1. Zn<sub>2</sub>SnO<sub>4</sub> (P<sub>4122</sub>) with Sb/(Sb+Sn) = 6.25% (7.7×10²⁰ cm⁻³), periodic neutral impurities, r2SCAN lattice of the undoped host, spin-orbit coupling neglected: LAK on r2SCAN geometries (remark: the same calculation in HSE06 missed its lab check) calculated ΔE<sub>g</sub> (undoped host, same electron density, jellium background) -0.004 eV, increase in the absorption threshold energy on adding the same number of electrons to the undoped host in jellium 0.940 eV, optical mass of the pristine host at the same free-electron density with compensating jellium 0.399 m₀, unscreened plasma energy ħω_p of the undoped host at the same electron density in jellium 1.63 eV